DFT results

Calculations on Cu4Pd2Pt (Immm) with r2SCAN yield a Fermi-level DOS projected onto Pd 4d orbitals (per eV per Pd atom) of 0.41, a Fermi-level DOS projected onto Pt 5d orbitals (per eV per Pt atom) of 0.40 and a Fermi-level DOS projected onto Cu 3d orbitals (per eV per Cu atom) of 0.13. Calculations on Bi6PdPt (R-3) with r²SCAN+rVV10 yield a Fermi-level DOS projected onto Pd 4d orbitals (per eV per Pd atom) of 0.14, a Fermi-level DOS projected onto Pt 5d orbitals (per eV per Pt atom) of 0.18, a Fermi-level DOS projected onto Bi 6s orbitals (per eV per Bi atom) of 0.034 and a Fermi-level DOS projected onto Bi 6p orbitals (per eV per Bi atom) of 0.54.